Simulation summary

diamond cubic Si, (001) face, 9.5 Å thick hydrogen-passivated film by DFT (LDA) -> ionization energy 5.17 eV
rock-salt GeTe, (100) face, film thickness 6.0 Å by DFT (LDA) -> ionization energy 4.17 eV